Computed values

Ba<sub>2</sub>MgGa<sub>2</sub> (Immm) by r²SCAN → mean Bader effective charge Q<sub>B</sub> of Ba 1.12 e, mean Bader effective charge Q<sub>B</sub> of Mg 1.26 e, mean Bader effective charge Q<sub>B</sub> of Ga -1.75 e
Cs<sub>2</sub>PtF<sub>6</sub> (Fm-3m) by r²SCAN → stiffness coefficient c<sub>11</sub> 26.9 GPa, stiffness coefficient c<sub>12</sub> 12.4 GPa, stiffness coefficient c<sub>44</sub> 7.3 GPa
ordered K<sub>0.5</sub>Na<sub>0.5</sub>InBr<sub>3</sub> (R3) by r²SCAN+rVV10 shifted to the HSE06 gap → RI at 589 nm (polarization ⊥ c) 2.25, n<sub>c</sub>(589 nm) 2.17
Rb2CoPt2S4 (C2/m) by r²SCAN+rVV10 → V<sub>zz</sub> at the Rb nucleus -3.87 ×10²¹ V/m², rubidium electric field gradient (EFG) asymmetry parameter 0.76, Rb quadrupolar coupling magnitude 12.5 MHz, maximum rubidium nuclear quadrupole resonance (NQR) frequency 6.82 MHz, V<sub>zz</sub> at the Co nucleus 10.9 ×10²¹ V/m², cobalt electric field gradient (EFG) asymmetry parameter 0.47
SrNi<sub>2</sub>Sn<sub>2</sub> (C2/m) by r²SCAN → interband part of Im ε(ω) at a photon energy of 3 eV 8.5, interband part of Im ε(ω) at a photon energy of 5 eV 6.6
NpIr<sub>2</sub> (Fd-3m) by r²SCAN → real part of the dielectric function at 633 nm -7.6, imaginary part of the dielectric constant at a wavelength of 633 nm 36
C<sub>18</sub>H<sub>24</sub>N<sub>4</sub>O<sub>8</sub>S<sub>2</sub> (P-1) by r²SCAN+rVV10 → computed smallest direct gap 3.38 eV
KMgCl<sub>3</sub>·6H<sub>2</sub>O (C2/c) by HSE → computed smallest direct gap 6.76 eV, computed band gap with SOC 6.75 eV